Calculated properties

ordered Mg$_{0.5}$Zn$_{0.5}$Se$_{0.75}$Te$_{0.25}$ [Cm, No. 8] by PET-OMAD-S (machine-learned potential) (remark: without LO-TO splitting) -> highest Γ-point phonon frequency 297 cm⁻¹
ordered CdS$_{0.25}$Se$_{0.25}$Te$_{0.5}$ [P$\bar{4}$2m, No. 111], +2.25% [001]/[100] shear strain by PBEsol (remark: without LO-TO splitting) -> highest Γ-point phonon frequency 242 cm⁻¹
NbNi [P4/mmm, No. 123] by SOGGA11 (remark: without LO-TO splitting) -> highest Γ-point phonon frequency 207 cm⁻¹
In4BSb5 [Imm2], +0.5% biaxial strain in the (001) plane by r2SCAN (remark: without LO-TO splitting) -> highest Γ-point phonon frequency 523 cm⁻¹
YPd$_{2}$Sn [Fm$\bar{3}$m, No. 225], 2.5 GPa by r2SCAN (remark: without LO-TO splitting) -> highest Γ-point phonon frequency 177 cm⁻¹
LaPtGe$_{2}$Al [I4mm, No. 107] by HSE06 (remark: without LO-TO splitting) -> highest Γ-point phonon frequency 348 cm⁻¹
HfPdIn [Cmcm] by PBEsol (remark: without LO-TO splitting) -> highest Γ-point phonon frequency 168 cm⁻¹
Sn$_{2}$PbSiO$_{8}$ [Cmmm, No. 65] by PET-OMAD-S (machine-learned potential) (remark: without LO-TO splitting) -> highest Γ-point phonon frequency 752 cm⁻¹
Pd2AgZn [Fm-3m] by LDA (remark: without LO-TO splitting) -> highest Γ-point phonon frequency 212 cm⁻¹
ordered Ga$_{0.6}$In$_{0.4}$Bi [I$\bar{4}$m2, No. 119], (100) in-plane biaxial strain of +0.8% by PBEsol (remark: without LO-TO splitting) -> highest Γ-point phonon frequency 178 cm⁻¹
LaPdP [P$\bar{6}$m2, No. 187] by PET-OMAD-S (machine-learned potential) (remark: without LO-TO splitting) -> highest Γ-point phonon frequency 277 cm⁻¹
ScHfZr$_{2}$N [P4/mmm, No. 123] by PET-MAD-S 1.6 (machine-learned potential) (remark: without LO-TO splitting) -> highest Γ-point phonon frequency 533 cm⁻¹